## Pca2_1 Hf0.5Zr0.5O2 (011) slab in vacuum (6 cation layers), P ∥ c, alternating Hf/Zr planes, 3 H2O(ads) per face and 1 H⁺ moved (P+ face → P− face) per 37 Å²
r²SCAN+rVV10 results
remark: not checked against measurements
mean Bader charge of H2O bound to no cations (at the polarization's negative face): 0.00 e
⟨d(M–H2O)⟩ for H2O bound to 1 cation on the P− face: 2.28 Å
average Bader charge of H2O coordinated to 1 cation on the negatively polarized surface: 0.01 e